{"compound": "In/Ta co-substituted Pca2₁ ZrO2 (In on 6.25% of cation sites, Ta on 6.25% of cation sites)", "system": "fully relaxed (zero stress), one Zr28In2Ta2O64 SQS realization, single ferroelectric domain, Voigt axes 1 ∥ long lattice vector and 3 ∥ P counted from fluorite", "method": "DFT-r2SCAN", "remark": "not checked against measurements", "elastic constant C44 [GPa]": 84, "elastic constant C55 [GPa]": 79, "elastic constant C66 [GPa]": 116}
{"compound": "polar orthorhombic (Pca21) Hf0.5Zr0.5O2 with Zn on 3.12% of the cation sites and compensating vacancies on 1.56% of the O sites", "system": "stress-free, one quasi-random Zr16Hf15ZnO63 cell, single domain, axis 1 the long one and 3 along the polarization as counted from fluorite", "method": "DFT-PBEsol", "remark": "not checked against measurements", "elastic constant C44 [GPa]": 79, "elastic constant C55 [GPa]": 79, "elastic constant C66 [GPa]": 114}
{"compound": "Pca2₁ HfO2 with 9.38% Be on cation sites, compensated by vacancies on 4.69% of O sites", "system": "fully relaxed (zero stress), one Hf29Be3O61 SQS realization, single ferroelectric domain, Voigt axes 1 ∥ long lattice vector and 3 ∥ P counted from fluorite", "method": "DFT (LDA)", "remark": "not checked against measurements; the polar phase is strongly distorted; a more distorted form of the stress-free polar phase is lower", "elastic constant C44 [GPa]": 66, "elastic constant C55 [GPa]": 64, "elastic constant C66 [GPa]": 88}
{"compound": "Y,Ge-codoped polar orthorhombic (Pca2_1) Hf0.5Zr0.5O2 with Y on 6.25% and Ge on 3.12% of the cation sites and compensating vacancies on 1.56% of the O sites", "system": "fully relaxed (zero stress), one Zr15Hf14Y2GeO63 SQS realization, single ferroelectric domain, Voigt axes 1 ∥ long lattice vector and 3 ∥ P counted from fluorite", "method": "DFT (LDA)", "remark": "not checked against measurements", "elastic constant C44 [GPa]": 74, "elastic constant C55 [GPa]": 73, "elastic constant C66 [GPa]": 116}